DFT results

r2SCAN+U run on GaV2O4 (I41/amd) finished: absorption cross section per unit volume of a small sphere in water from 400 to 700 nm = 1.6 μm²/μm³, absorption cross section per unit volume of a small sphere in water from 700 to 1350 nm = 2.2 μm²/μm³
r2SCAN meta-GGA run on LaPdIn2 (Cmcm) finished: absorption cross section per unit volume of a small sphere in water from 400 to 700 nm = 17 μm²/μm³, absorption cross section per unit volume of a small sphere in water from 700 to 1350 nm = 5.3 μm²/μm³
r2SCAN meta-GGA run on Sc6AuC4 (Cmcm, orthorhombic) finished: absorption cross section per unit volume of a small sphere in water from 400 to 700 nm = 19 μm²/μm³, absorption cross section per unit volume of a small sphere in water from 700 to 1350 nm = 5.7 μm²/μm³
r2SCAN meta-GGA run on HfAu4Al3 (R-3m, rhombohedral) finished: absorption cross section per unit volume of a small sphere in water from 400 to 700 nm = 13 μm²/μm³, absorption cross section per unit volume of a small sphere in water from 700 to 1350 nm = 4.5 μm²/μm³
r2SCAN meta-GGA run on Ba2Sr2PdAu2 (C2/m, monoclinic) finished: absorption cross section per unit volume of a small sphere in water from 400 to 700 nm = 36 μm²/μm³, absorption cross section per unit volume of a small sphere in water from 700 to 1350 nm = 9.8 μm²/μm³
r2SCAN meta-GGA run on Ir4Ga3Al (P4/mmm, tetragonal) finished: absorption cross section per unit volume of a small sphere in water from 400 to 700 nm = 14 μm²/μm³, absorption cross section per unit volume of a small sphere in water from 700 to 1350 nm = 6.0 μm²/μm³
r2SCAN meta-GGA run on hexagonal diamond Sn (P63/mmc) finished: absorption cross section per unit volume of a small sphere in water from 400 to 700 nm = 7.1 μm²/μm³, absorption cross section per unit volume of a small sphere in water from 700 to 1350 nm = 1.8 μm²/μm³
r2SCAN meta-GGA run on Ba2Ag3AuIn4 (P-4m2, tetragonal) finished: absorption cross section per unit volume of a small sphere in water from 400 to 700 nm = 31 μm²/μm³, absorption cross section per unit volume of a small sphere in water from 700 to 1350 nm = 4.5 μm²/μm³
r2SCAN meta-GGA run on Cu11Ga (Cmmm, orthorhombic) finished: absorption cross section per unit volume of a small sphere in water from 400 to 700 nm = 28 μm²/μm³, absorption cross section per unit volume of a small sphere in water from 700 to 1350 nm = 0.91 μm²/μm³
r2SCAN meta-GGA run on Y2Ni4GaSn3 (P-4m2) finished: absorption cross section per unit volume of a small sphere in water from 400 to 700 nm = 21 μm²/μm³, absorption cross section per unit volume of a small sphere in water from 700 to 1350 nm = 7.6 μm²/μm³
r2SCAN meta-GGA run on Hf6Pd7Al16 (Fm-3m, cubic) finished: absorption cross section per unit volume of a small sphere in water from 400 to 700 nm = 12 μm²/μm³, absorption cross section per unit volume of a small sphere in water from 700 to 1350 nm = 4.9 μm²/μm³
r2SCAN meta-GGA run on Nb2PtZn3 (P63/mmc, hexagonal) finished: absorption cross section per unit volume of a small sphere in water from 400 to 700 nm = 15 μm²/μm³, absorption cross section per unit volume of a small sphere in water from 700 to 1350 nm = 4.2 μm²/μm³